Within DFT (r2SCAN), the (100) surface of ZrTi3Nb3 (P21/m) (13.3 Å film) is found to have an E_vac − EF of 3.53 eV.